Computed values

TiNbMo6 (Amm2), neutral H interstitial, 32-atom cell, from the pure elements by optB88-vdW (remark: doubtful: it includes the strain energy of another functional's geometry) → formation energy 0.2 eV
SrCr2As2 (I4/mmm), neutral Cr interstitial, 25-atom cell, from the pure elements by GGA-PBEsol (remark: not the ground state; doubtful) → formation energy 2.1 eV
Hf2FePtSb2 (I-42d, no. 122), neutral Pt(Sb), 24-site supercell, all Δμ = 0 relative to the elemental phases by GGA-PBEsol (remark: doubtful) → formation energy 2.2 eV
Sr2Zn4InAl3 (P-4m2, no. 115), neutral Sr(i), 30-site supercell, all Δμ = 0 relative to the elemental phases by PET-MAD-S 1.6 (machine-learned potential) → formation energy 3.0 eV
Ga4Al4TeSe7 (P3m1, no. 156), neutral Vac(Ga) (site 1 of 4), 48-site supercell, all Δμ = 0 relative to the elemental phases by DFT-LDA (remark: doubtful: it includes the strain energy of another functional's geometry) → formation energy 1.4 eV
CsNa2As (Pmmn), neutral Na vacancy, 32-atom cell, from the pure elements by r2SCAN+D3(BJ) → formation energy 1.2 eV
Sc2PbZrO6 (R3, no. 146), neutral Vac(O) (site 2 of 2), 30-site supercell, all Δμ = 0 relative to the elemental phases by HSE06 hybrid DFT → formation energy 5.6 eV
CsKPdH2 (I4mm, no. 107), neutral Vac(H) (5-fold site), 25-site supercell, all Δμ = 0 relative to the elemental phases by HSE06 hybrid DFT → formation energy 1.4 eV
Ga7AlAs2Sb6 (Pm, no. 6), neutral Vac(Sb) (site 2 of 6), 32-site supercell, all Δμ = 0 relative to the elemental phases by r2SCAN meta-GGA → formation energy 2.9 eV
Ag9BS6 (P1, no. 1), neutral Vac(Ag) (site 9 of 9), 32-site supercell, all Δμ = 0 relative to the elemental phases by GGA-PBEsol → formation energy 0.3 eV
FeNi6Ge (P4/mmm, no. 123), neutral Vac(Ni) (next to 4 Fe and 8 Ni), 32-site supercell, all Δμ = 0 relative to the elemental phases by r2SCAN+rVV10 → formation energy 2.1 eV
InGa3As3Sb (R3m, no. 160), neutral Vac(In), 32-site supercell, all Δμ = 0 relative to the elemental phases by SevenNet-l3i5 (machine-learned potential) → formation energy 0.5 eV
BeCdZn2S4 (Cm), neutral Be vacancy (site 2 of 2), 32-atom cell, from the pure elements by HSE06 hybrid DFT (remark: doubtful: it includes the strain energy of another functional's geometry) → formation energy 4.4 eV
In3Ga5Se6S2 (Pm, no. 6), neutral In(Ga) (site 2 of 5), 32-site supercell, all Δμ = 0 relative to the elemental phases by DFT-LDA (remark: doubtful: it includes the strain energy of another functional's geometry) → formation energy 0.1 eV
Ca2SnBiO6 (R3, no. 146), neutral H(i), 30-site supercell, all Δμ = 0 relative to the elemental phases by AM05 (remark: doubtful: it includes the strain energy of another functional's geometry) → formation energy 1.2 eV
Sr2Pd4Ga3Al (P-4m2), neutral Pd-on-Ga antisite (4-fold site), 40-atom cell, from the pure elements by rev-vdW-DF2 (remark: doubtful: it includes the strain energy of another functional's geometry) → formation energy 0.4 eV
Pb2Cd2S3Te (P1, no. 1), neutral Vac(S) (site 2 of 3), 32-site supercell, all Δμ = 0 relative to the elemental phases by vdW-DF-cx (remark: doubtful: it includes the strain energy of another functional's geometry) → formation energy 2.5 eV
Al3NP2 (P-4m2, no. 115), neutral N(P) (site 1 of 3), 48-site supercell, all Δμ = 0 relative to the elemental phases by MACE-MPA-0+D3(BJ) (machine-learned potential) → formation energy -1.2 eV
Y8Sb3PTe4 (R-3m, no. 166), neutral Vac(Y) (next to 3 Sb and 3 Te), 32-site supercell, all Δμ = 0 relative to the elemental phases by SOGGA (remark: doubtful: it includes the strain energy of another functional's geometry) → formation energy 2.4 eV
Ta3Rh (Pm-3n), neutral Rh vacancy, 32-atom cell, Rh-rich by MACE-MPA-0 (machine-learned potential) → formation energy 4.3 eV
Hf5Mo5Ge6 (P321, no. 150), neutral Vac(Mo) (13-fold site), 32-site supercell, all Δμ = 0 relative to the elemental phases by HSE06 hybrid DFT (remark: doubtful: it includes the strain energy of another functional's geometry) → formation energy 1.3 eV
GdCu2O4 (I41/a), neutral Gd-on-Cu antisite, 28-atom cell, from the pure elements by PET-OMat-S (machine-learned potential) → formation energy -5.0 eV
Sn2Ge5Si (Pmm2, no. 25), neutral Si(Ge) (site 3 of 5), 32-site supercell, all Δμ = 0 relative to the elemental phases by PET-OMat-S (machine-learned potential) → formation energy 0.1 eV
Mg6Ga5N (R-3c, no. 167), neutral Ga(Mg), 24-site supercell, all Δμ = 0 relative to the elemental phases by GGA-PBEsol → formation energy 0.9 eV